DFT results

Crystal  Space group  Case  Method  Ionisation energy [eV]
Zn2In2O5  R3m  (11-20) surface, 5.2 Å film  DFT-PBEsol  5.5
GeS2Se2Sn  #11  ultrathin sheet, 2 layers  DFT-HSE06  6.4
GeInO3(10-10)  #162  18.5 Å film  DFT-HSE06  6.2
CaHSbZn(11-20)  #166  4.3 Å film  TM  4.8
LaO6Sc2Y(010)  #31  11.5 Å film  DFT-r2SCAN  5.8
Be2HgSe4Zn(010)  #8  7.7 Å film  PBEsol+D3(BJ)  5.8
BiInSe3(010)  #62  4.1 Å film  DFT-PBEsol  6.0
GeOSr3(100)  #62  14.2 Å film  DFT-PBEsol  1.9
AsCa2NZn(100)  #11  12.7 Å film  PBEsol+D3  2.0
RbSbSr(100)  #129  8.4 Å film  DFT-PBEsol  3.3
KLuO2(11-20)  #166  6.7 Å film  r²SCAN+D3(BJ)-ATM  3.8
CaCl6Mn  #5  ultrathin sheet, 2 layers  DFT-HSE06  8.7